DFT results

Within HSE06, a nearest-neighbor Ga_Si–P_Si pair in α-quartz silica (charge +1, spin 1/2, about C1 symmetry, nucleus: P with 4 O at 1.50 to 1.54 Å, part of the defect, 4.32 Å from the atom with the most spin) (remark: HSE06, which gave the structure, may spread the hole too far; the isotropic part lacks core polarization) is found to have an isotropic ³¹P hyperfine coupling a of -1.64 MHz and an axial ³¹P hyperfine coupling b (A∥ = a + 2b) of 0.27 MHz.

Within PBEsol on HSE06 geometries, O on P's site next to Si on Ga's site in zinc-blende GaP [F-43m] (charge +1, spin 1/2, about Cs symmetry, nucleus: P with 4 Ga at 2.33 to 2.37 Å, 2.33 Å from the atom with the most spin, mean of 2 alike) (remark: this charge is never the stable one; the isotropic part lacks core polarization; in a test radical the isotropic part was over 25% off the all-electron value) is found to have an isotropic ³¹P hyperfine coupling a of 36.7 MHz and an axial ³¹P hyperfine coupling b (A∥ = a + 2b) of 9.87 MHz.

Within DD-PBE0 on HSE06 geometries, a nearest-neighbor O_P–Hᵢ pair in zinc blende indium phosphide [F4̄3m] (charge +1, spin 1/2, about C3v symmetry, nucleus: P with 4 In at 2.55 to 2.59 Å, 4.11 Å from the atom with the most spin, mean of 6 alike) (remark: this charge is never the stable one; the isotropic part lacks core polarization) is found to have an isotropic ³¹P hyperfine coupling a of 3.03 MHz and an axial ³¹P hyperfine coupling b (A∥ = a + 2b) of 3.25 MHz.